Simulation summary

LuMoGe (P-62m) was studied in DFT-r2SCAN, where its atomic volume equals 18.9 Å3/atom.
Within r2SCAN+U, FeMoO3 (R3c) is found to have an atomic volume of 11.1 Å3/atom.
Ba2Fe3O7 (R3m) was studied in DFT-HSE06, where its atomic volume equals 18.8 Å3/atom.
LaVF7 (Pmmn) was studied in r2SCAN+U+rVV10, where its atomic volume equals 11.7 Å3/atom.
Within r2SCAN+rVV10, CoTa2S6 (P21/m) is found to have an atomic volume of 18.8 Å3/atom.
In2RuTaO8 (P2/c) was studied in DFT-r2SCAN, where its atomic volume equals 11.9 Å3/atom.
La2Pd2S5 (Amm2) was studied in r2SCAN+rVV10, where its atomic volume equals 22.2 Å3/atom.
Within r2SCAN+rVV10, TeS2 (P31) (no spin) is found to have an atomic volume of 28.0 Å3/atom.
LaSc3InN5 (P1) was studied in DFT-r2SCAN, where its atomic volume equals 14.3 Å3/atom.
Within DFT-r2SCAN, Ba2AgAu6 (C2) is found to have an atomic volume of 24.6 Å3/atom.
Sc9B (R-3m) was studied in DFT-r2SCAN, where its atomic volume equals 22.6 Å3/atom.
Within DFT-r2SCAN, chalcopyrite cadmium silicon arsenide is found to have an atomic volume of 23.9 Å3/atom.
Within r2SCAN+U, Mg3MoO6 (P-1) (spin-paired calculation) is found to have an atomic volume of 10.5 Å3/atom.
BiTi3N3 (P4/nmm) (spin-paired calculation) was studied in DFT-r2SCAN, where its atomic volume equals 13.8 Å3/atom.
Within DFT-r2SCAN, Na2OsF7 (P2_1/c) is found to have an atomic volume of 12.1 Å3/atom.
CoSc2ZrO6 (Ibca) was studied in r2SCAN+U, where its atomic volume equals 11.9 Å3/atom.
MgGa2TiO6 (P-3m1) was studied in DFT-r2SCAN, where its atomic volume equals 12.7 Å3/atom.
Within r2SCAN+rVV10, La2Mg2Te5 (Pnma) is found to have an atomic volume of 31.1 Å3/atom.
Within r2SCAN+U, KCuNiF6 (P2/m) is found to have an atomic volume of 12.9 Å3/atom.
Within DFT-HSE06, BeInAlSiN4 (Pc) is found to have an atomic volume of 10.3 Å3/atom.
Cu3Zn3In (P-3m1) was studied in DFT-r2SCAN, where its atomic volume equals 14.2 Å3/atom.
MgMn8V3W4O24 (R3) was studied in r2SCAN+U, where its atomic volume equals 11.1 Å3/atom.
AgNbO2(O2) (Pc) was studied in DFT-r2SCAN, where its atomic volume equals 12.3 Å3/atom.
Within r2SCAN+rVV10, Zn3NiTe5 (P3) is found to have an atomic volume of 26.6 Å3/atom.